First-principles data

hydroxylated m-HfO$_2$(001) (7.6 μ-OH per nm²), band of the antisymmetric Hf-O stretch of OH bonded to two Hf (mixed with the symmetric Hf-O stretch of OH bonded to two Hf; 2 modes per cell) at the reacting site before the step O-H* + HfCl4 → O-HfCl3* + HCl, computational cell 1.1 nm² in area
functional: r2SCAN+rVV10
remark: less sure, as it couples to atoms that were held
relative contribution of the named vibration to the band: 48 %

α-cristobalite SiO2(101) with 4.9 single silanols per nm², band of the Mo-O stretch of O bonded to Mo and Si (mixed with the Si-O stretch of O bonded to Mo and Si; one mode per cell) at the reacting site before the step O-MoCl4* + SiH4 → O-MoHCl3* + SiH3Cl (earlier: MoCl5 binds at O-H and loses Cl as HCl), 1.6 nm² cell
functional: r2SCAN+rVV10
remark: not checked against measurements
infrared band strength per cell for out-of-plane polarisation: 350 km/mol